Q: What does r2SCAN+rVV10 give for the (110) surface of Co4Cu [I4/m] (11.7 Å film) (remark: doubtful: it includes the strain energy of another functional's geometry)?
A: The surface energy γ is 3.06 J m⁻².

Task: estimate the r2SCAN meta-GGA result for a N-on-O substitution (6-fold site) in IrMgNa2O4 [No. 10] (1 in 16).
Answer: DOS near E_F (about ±0.4 eV) 0.280 states/eV per atom, spin polarization P close to the Fermi level -49.14 %, net spin magnetic moment per cell 4.934 Bohr magnetons and largest single-site spin moment (m_max) 0.717 Bohr magnetons

Task: estimate the PET-OMat-S (machine-learned potential) result for AsCd4Mg4S2Te5 [No. 5] (far pair).
Answer: energy change ΔE on forming the pair from isolated defects 0.604 eV

Experiment gives BaO3Sn (Pm-3m) a band gap of 3.1 eV (perovskite).
Task: estimate the DFT-LDA result for cubic BaO3Sn.
Answer: calculated widest gap in the density of states around E_F 0.517 eV and calculated energy of the lowest unoccupied state relative to the highest occupied state 0.517 eV

Q: What does DFT (PBEsol) give for ordered Mg0.125Hg0.125Zn0.75S0.5Te0.5 [No. 6]?
A: The E_f is -0.51 eV/atom.

Task: estimate the AM05 result for the neutral Ag vacancy in Ag2BPd6 [No. 225] (36-atom cell) (remark: doubtful).
Answer: DOS near E_F (about ±0.4 eV) 0.666 states/eV per atom

Q: What does PET-OMat-S (machine-learned potential) give for a (010)-oriented surface of Cs2S4SrZn2 [No. 12] (8.1 Å film)?
A: The surface energy γ is 0.40 J m⁻².

Task: estimate the r2SCAN meta-GGA result for AgF6Ru [No. 163].
Answer: unit cell dimension a 5.177 Å and cell length c 10.13 Å

Task: estimate the DFT (PBEsol) result for MgZrIrAl [F-43m].
Answer: min. optical phonon freq. at Γ (imag. as negative) 150.8 cm^-1, average electronic part of the relative permittivity 19.24, n_∞ (orientational average) 4.387 and optical anisotropy Δn (n_e − n_o) 0.000

Task: estimate the r2SCAN meta-GGA result for the neutral O vacancy (3-fold site) in NiO4V [No. 15] (36-atom cell, from the pure elements) (remark: doubtful: it includes the strain energy of another functional's geometry).
Answer: E_f 0.56 eV

Q: What does r2SCAN meta-GGA give for MgHg2Zn2Te5 [Cm]?
A: The calculated widest gap in the density of states around E_F is 0.652 eV and the calculated energy of the lowest unoccupied state relative to the highest occupied state is 0.652 eV.

Q: What does WC give for the (010) surface of Ru2PtGa3 [Cmmm] (12.7 Å film) (remark: doubtful: it includes the strain energy of another functional's geometry)?
A: The surface energy γ is 1.83 J m⁻².